compound  symmetry  functional  surface energy γ [J/m2]
Ac2BiO2(102)  I4/mmm, #139  r2SCAN  0.70